First-principles data

Within rev-vdW-DF2, NiCp(NO) adsorbed on Ni(111) is found to have an adsorbate N–O bond length of 1.30 angstrom.